With DD-RSH-CAM, we obtain for P_Te in Bi3SbTe6 (space group R-3m, no. 166) (ordered alloy, 3-fold Bi-coordinated 6c site, mean host bond length 3.07 Å) a minimum P–Bi interatomic distance in charge state -1 of 2.72 Å and an off-center displacement of P (charge state -1) of 0.21 Å. Calculations on CH2CHCH2-precovered Ru(0001) (2.9 CH2CHCH2 per nm²) with adsorbed C2H5 (simulation cell of 1.02 nm² in the surface plane) with rev-vdW-DF2 (remark: this method missed its lab check on clean surfaces) yield a formation energy ΔEf with respect to gaseous CH4 and H2 of 0.98 eV and an adsorption energy difference from the bare surface (positive if weaker) of 0.24 eV. With HSE06//r2SCAN+rVV10, we obtain for initially bare amorphous InGaZnO4, after adsorbing 6.0 HCl per nm² (1.16 nm² cell) (remark: a rebuilt layer, which a real surface needn't reach; one patch of a glass that a learned potential made) a vacuum level shift relative to the unmodified surface, referenced to the electrostatic potential deep in the slab of 0.42 eV. With DD-r2SCAN, we obtain for a vacancy of As in zinc-blende AlAs (space group F-43m) (net spin 0 μB at charge +3 and 1 μB at charge +2) (remark: one charge is never the lowest (negative U); such values missed their lab check) a 0 K emission peak width (FWHM) for capture of a CBM electron by the +3 charge state of 0.18 eV. Calculations on the reaction Ni(CO)* → Ni* + CO* on Ni/Si-terminated NiSi(010) (axes b < a < c) with harmonic transition-state theory on optB88-vdW//rev-vdW-DF2 (remark: the same calculation in rev-vdW-DF2 missed its lab check on barriers; the surface itself rearranges; no saddle was found on the path) yield a lg(k_fwd/s⁻¹) at 200 °C of 7.9, a lg(k_fwd/s⁻¹) at 300 °C of 8.9, a lg(k_fwd/s⁻¹) at 400 °C of 9.6 and a log10 of the reverse reaction rate per site in s⁻¹ at unit coverages and 300 °C of 12.9. Calculations on the band of the skeletal bend at CH bonded to two C and O (mixed with the skeletal bend at Hf bonded to five O; rock of CH3 bonded to C; the higher in wavenumber of 2 such; 4 modes per cell) at the reacting site after the step O-H* + Hf(OiPr)4 → O-Hf(OiPr)3* + iPrOH on α-cristobalite SiO2(101) with 4.9 single silanols per nm² (1.6 nm² cell) with r2SCAN+rVV10 (remark: such values missed their lab check in r2SCAN+rVV10; the product may have lower forms) yield a lowest harmonic normal-mode frequency within the band of 438 cm^-1, a position of the band's highest-lying mode in the harmonic approximation of 481 cm^-1, a harmonic wavenumber ν̃ probed by a surface-normal electric field of 470 cm^-1 and an IR frequency in the harmonic approximation, with the E-field along the surface of 464 cm^-1. Calculations on Fe_Mg in periclase (magnesium oxide) (charge -1, spin 3/2, about D2h symmetry, nucleus: Mg with 6 O at 2.01 to 2.11 Å, 4.23 Å from the atom with the most spin, mean of 2 alike) with DD-PBE0 on HSE06 geometries yield a ²⁵Mg NQCC of -4.80 MHz and a Voronoi spin population of the atom of 0.002 electrons. With collision-limit rate theory on PW6B95-D3(BJ)//ωB97X-D3(BJ), we obtain for the gas-phase conversion of RhCl(CO)2 to Rh(PH2)(CO)2 via protonolysis by PH3 with release of HCl (remark: the same calculation in ωB97M-V missed its lab check on rates; no saddle was found, and the real rate may be far lower; the pair may be trapped as a complex) a log10 of an upper limit on the rate constant (cm³ molecule⁻¹ s⁻¹) at 100 °C in the high-pressure limit of -15.1, a log10 of an upper limit on the rate constant (cm³ molecule⁻¹ s⁻¹) at 200 °C in the high-pressure limit of -13.9, a log10 of an upper limit on the rate constant (cm³ molecule⁻¹ s⁻¹) at 300 °C in the high-pressure limit of -13.0 and a log10 of an upper limit on the rate constant (cm³ molecule⁻¹ s⁻¹) at 400 °C in the high-pressure limit of -12.4.